Simulation summary

formula, symmetry, functional, result
Ir2TiSn, No. 139, r²SCAN, bulk modulus 237 GPa
Fr2AlTe3O12, R-3m, r²SCAN, field gradient Vzz (Te) -20.2 ×10²¹ V/m²; field gradient's asymmetry (Te) 0.23
TaNbRu2, P4/mmm, r²SCAN, nearest neighbours (Ta–Ru) 2.67 Å; nearest neighbours (Nb–Ru) 2.84 Å
AgMnP2O7, P21/c, r²SCAN+U, elastic constant (C44) 64.1 GPa; elastic constant (C55) 24.7 GPa; elastic constant (C66) 30.0 GPa; elastic constant (C15) -6.5 GPa; elastic constant (C25) -8.8 GPa; elastic constant (C35) 8.1 GPa
NiAuZn, P21/m, r²SCAN, absorption of a small sphere in water (400 to 700 nm) 17 μm²/μm³; absorption of a small sphere in water (700 to 1350 nm) 5.1 μm²/μm³
CsCd2Zn2As3, No. 99, HSE, calculated least direct gap 0.54 eV; calculated band gap with spin-orbit coupling 0.43 eV; calculated least direct gap with spin-orbit coupling 0.43 eV
Ag3OsCl8, No. 21, r²SCAN+rVV10, nearest neighbours (Os–Cl) 2.32 Å; nearest neighbours (Ag–Cl) 2.47 Å
RbLiCdCl4, No. 11, r²SCAN with spin–orbit coupling, valence spin splitting 0.00 meV; valence spin splitting coefficient α 0.00 eV Å; conduction spin splitting 0.00 meV; conduction spin splitting coefficient α 0.00 eV Å
InHfIrO6, P42nm, r²SCAN, elastic constant (C11) 262 GPa; elastic constant (C12) 191 GPa; elastic constant (C13) 171 GPa; elastic constant (C33) 403 GPa; elastic constant (C44) 90.6 GPa; elastic constant (C66) 183 GPa
C4H5ON2Br, No. 2, r²SCAN+rVV10, distance to the next valence band 0.21 eV
Ba5SrZn6, No. 65, r²SCAN, mean Bader charge (Ba) 1.04 e; mean Bader charge (Sr) 1.25 e; mean Bader charge (Zn) -1.07 e
Zn3InGa3, No. 194, r²SCAN, mean Bader charge (Zn) -0.05 e; mean Bader charge (In) 0.25 e; mean Bader charge (Ga) -0.03 e